DFT results

r²SCAN run on Zr2Ti2CrN5 (space group I4/mmm), (110) face, 4.4 Å thick film finished: calculated E_gap = 0.00 eV
HSE run on Ta11W (space group Cmmm), (010) face, 13.9 Å thick film finished: calculated E_gap = 0.00 eV
B1WC run on PtBrCl2 (space group C2/c) finished: calculated E_gap = 1.96 eV
r2SCAN+D3(BJ) run on YRh2Sn (space group P63/mmc), (10-10) surface, 7.7 Å film finished: calculated E_gap = 0.00 eV